RuNiZnGa (No. 216)
functional: PET-OMat-S (machine-learned potential)
remark: without LO-TO splitting
maximum zone-center phonon frequency (no LO-TO splitting): 225 1/cm

Co4In3Ge (No. 47)
functional: HSEsol
magnetization M: 0.6 Bohr magnetons per atom